{"compound": "TaBr5* + H* → TaBr4* + HBr* at the Al-terminated (110) facet of Al3Ta with 17.2 H per nm² already preadsorbed", "system": "supercell area of 1.4 nm²", "method": "optB88-vdW//rev-vdW-DF2", "remark": "the same calculation in rev-vdW-DF2 missed its lab check on clean surfaces' barriers; the surface itself rearranges; the layer rearranges into a higher form than its reference, and a lower one may exist; it may split as it lands; the barrier may be too high, as the path starts above the reactants' lowest state; close to its periodic image, so may depend on the cell's size; the search may have missed a lower arrangement of the layer; may include a further rebuilding of the surface; the path's real top is probably higher; only an estimate, as no saddle converged", "activation energy relative to the separately adsorbed reactants [eV]": 3.66}
{"compound": "reaction IrCl3* + B* → IrCl2* + BCl* on Ir(111) precovered with 21.3 B per nm²", "system": "supercell area of 1.03 nm²", "method": "r2SCAN+rVV10//rev-vdW-DF2", "remark": "the same calculation in rev-vdW-DF2 missed its lab check on clean surfaces' barriers; the surface itself rearranges; it may split as it lands; the saddle has no imaginary mode on a rigid slab; the layer rearranges into a higher form than its reference, and a lower one may exist; the search may have missed a lower arrangement of the layer; the barrier may be too low, as DFT didn't follow the whole path", "activation energy relative to the separately adsorbed reactants [eV]": 0.53}
{"compound": "reaction Ru(hfac)2(CO)2* + O* → Ru(hfac)(CO)2* + CF3C(O)2CHC(CF3)O* on Ru(0001) precovered with 5.0 O per nm²", "system": "1.59 nm² cell, hfac: hexafluoroacetylacetonate", "method": "RPBE//rev-vdW-DF2", "remark": "only an estimate, as no saddle converged", "activation energy relative to the separately adsorbed reactants [eV]": 1.70}
{"compound": "Pt(CH3)2(CO)2 + O → Pt(CH3)2(CO) + CO2 reaction with all species adsorbed on Pt(111)", "method": "rev-vdW-DF2", "remark": "this method missed its lab check", "activation energy relative to the separately adsorbed reactants [eV]": 1.04}
{"compound": "CH2CH(CH)O + O → CHCH(CH)O + OH reaction with all species adsorbed on Rh(100)", "method": "optB88-vdW//rev-vdW-DF2", "remark": "the same calculation in rev-vdW-DF2 missed its lab check", "activation energy relative to the separately adsorbed reactants [eV]": 1.19}
{"compound": "CoCl2* + H* → CoCl* + HCl* at the Si-terminated (111) facet of CoSi2 with 10.8 H per nm² already preadsorbed", "system": "supercell area of 1.12 nm²", "method": "optB88-vdW//rev-vdW-DF2", "remark": "the same calculation in rev-vdW-DF2 missed its lab check on clean surfaces' barriers; the layer rearranges into a higher form than its reference, and a lower one may exist; the barrier may be too low, as DFT didn't follow the whole path", "activation energy relative to the separately adsorbed reactants [eV]": 1.46, "Ea of the reverse step, with the products adsorbed apart as the reference [eV]": 0.51}
{"compound": "surface reaction MoF6* + SiH3* → MoF5* + SiH3F* on an Mo/Si-terminated (110) slab of tetragonal MoSi2", "method": "r2SCAN+rVV10//rev-vdW-DF2", "remark": "the same calculation in rev-vdW-DF2 missed its lab check; only an estimate, as no saddle converged", "activation energy relative to the separately adsorbed reactants [eV]": 0.39}
{"compound": "F abstraction from ZrF4* by adsorbed Al(N(CH3)2)3, giving Al(N(CH3)2)3F* and ZrF3*, on D023-structured ZrAl3(110) with Al termination", "method": "RPBE//rev-vdW-DF2", "activation energy relative to the separately adsorbed reactants [eV]": 1.45}
{"compound": "the reaction RuF5* + AlCl2* → RuF4* + AlCl2F* on Al/Ru-terminated RuAl(110)", "method": "rev-vdW-DF2", "remark": "this method missed its lab check", "activation energy relative to the separately adsorbed reactants [eV]": 0.35}
{"compound": "SiH4* + Br* → SiH3* + HBr* on Si-terminated Mo5Si3(110)", "method": "optB88-vdW//rev-vdW-DF2", "remark": "the same calculation in rev-vdW-DF2 missed its lab check", "activation energy relative to the separately adsorbed reactants [eV]": 1.84}
{"compound": "elementary step AlCl2(ads) + CuCl(ads) → AlCl3(ads) + Cu(ads) on η2-CuAl(001) (Al/Cu termination, axes b < c < a)", "method": "optB88-vdW//rev-vdW-DF2", "remark": "the same calculation in rev-vdW-DF2 missed its lab check; the saddle is only one stage's, and another may be higher; DFT didn't follow the whole path", "activation energy relative to the separately adsorbed reactants [eV]": 0.19}
{"compound": "conversion of adsorbed Ti(CH3)2 and adsorbed hydrogen into adsorbed Ti(CH3) and adsorbed CH4 on Si/Ti-terminated Ti5Si3(0001)", "method": "RPBE//rev-vdW-DF2", "remark": "the program warned about an electronic state; only an estimate, as no saddle converged", "activation energy relative to the separately adsorbed reactants [eV]": 1.89}
{"compound": "reaction Hf(CH3O)(MeCp)2(CH3)* + H* → Hf(CH3O)(MeCp)2* + CH4* on Hf/N-terminated HfN(100)", "method": "rev-vdW-DF2", "remark": "this method missed its lab check; the barrier may be far too high, as the path may not begin at the reactant's lowest pose", "activation energy relative to the separately adsorbed reactants [eV]": 2.18}
{"compound": "surface step WF6* + H* → WF5* + HF* on the Si-terminated (112) surface of tetragonal WSi2 with 7.2 pre-adsorbed H per nm²", "system": "supercell area of 1.24 nm²", "method": "RPBE//rev-vdW-DF2", "remark": "the layer rearranges into a higher form than its reference, and a lower one may exist; only an estimate, as no saddle converged", "activation energy relative to the separately adsorbed reactants [eV]": 2.08}
{"compound": "Ta(CH3)3Cl2* + H* → Ta(CH3)3Cl* + HCl* at the Si-terminated (10-12) facet of TaSi2 with 13.8 H per nm² already preadsorbed", "system": "supercell area of 1.53 nm²", "method": "RPBE//rev-vdW-DF2", "remark": "the surface itself rearranges; the layer rearranges into a higher form than its reference, and a lower one may exist", "activation energy relative to the separately adsorbed reactants [eV]": 2.22}
{"compound": "reaction Si3H8* + F* → SiH3SiH2SiH2* + HF* on Si-terminated IrSi(011) (axes b < a < c) precovered with 5.1 F per nm²", "system": "supercell area of 1.57 nm²", "method": "RPBE//rev-vdW-DF2", "remark": "an adsorbed state may be short-lived; it may split as it lands; the surface itself rearranges; the layer rearranges into a higher form than its reference, and a lower one may exist; the barrier may be too high, as the path starts above the reactants' lowest state; only an estimate, as no saddle converged; further bonds break past the saddle", "activation energy relative to the separately adsorbed reactants [eV]": 1.42}
{"compound": "HfBr4* + H* → HfBr3* + HBr* on the Si-terminated HfSi(210) surface (b < c < a)", "method": "optB88-vdW//rev-vdW-DF2", "remark": "the same calculation in rev-vdW-DF2 missed its lab check; the saddle is only one stage's, and another may be higher; DFT didn't follow the whole path", "activation energy relative to the separately adsorbed reactants [eV]": 2.00}
{"compound": "AlI3* + NiCl2* → AlClI3* + NiCl* step on the (10-11) surface of Ni2Al3 with Al termination", "method": "RPBE//rev-vdW-DF2", "remark": "further bonds break past the saddle", "activation energy relative to the separately adsorbed reactants [eV]": 1.47}
{"compound": "reaction MoCp2Cl2* + H* → MoCpCl2* + CpH* on Mo(110)", "method": "rev-vdW-DF2", "remark": "this method missed its lab check; the barrier may be far too high, as the path may not begin at the reactant's lowest pose; only an estimate, as no saddle converged; further bonds break past the saddle", "activation energy relative to the separately adsorbed reactants [eV]": 1.01}
{"compound": "the reaction Ni(acac)2* + O* → Ni(acac)* + CH3C(O)2CHC(CH3)O* on Ni(111)", "system": "acac: acetylacetonate", "method": "rev-vdW-DF2", "remark": "this method missed its lab check", "activation energy relative to the separately adsorbed reactants [eV]": 1.83}
{"compound": "reaction Cu(Me-amd)* + H* → Cu* + HMe-amd* on Al/Cu-terminated θ-CuAl2(101)", "system": "HMe-amd: N,N'-dimethylacetamidine, Me-amd: N,N'-dimethylacetamidinate", "method": "RPBE//rev-vdW-DF2", "activation energy relative to the separately adsorbed reactants [eV]": 1.28}
{"compound": "reaction Ni(tmeda)Cl* + AlH(CH3)2Cl* → Ni(tmeda)(CH3)Cl* + AlH(CH3)Cl* on Al-terminated NiAl(100)", "system": "tmeda: tetramethylethylenediamine", "method": "rev-vdW-DF2", "remark": "this method missed its lab check; a bond is so stretched that an adsorbate may be little more than its pieces; only an estimate, as no saddle converged", "activation energy relative to the separately adsorbed reactants [eV]": 0.90}
{"compound": "surface reaction CoH(PF3)4* + H* → Co(PF3)4* + H2* on an Co/Si-terminated CoSi(100) slab precovered with 10.2 H adatoms per nm²", "system": "supercell area of 1.56 nm²", "method": "RPBE//rev-vdW-DF2", "activation energy relative to the separately adsorbed reactants [eV]": 0.79}
{"compound": "reaction SiN(CH3)2* + H* → HN(CH3)2* + Si* on Si-terminated ZrSi2(021) (axes c < a < b)", "method": "rev-vdW-DF2", "remark": "this method missed its lab check; the saddle is only one stage's, and another may be higher; DFT didn't follow the whole path", "activation energy relative to the separately adsorbed reactants [eV]": 1.75}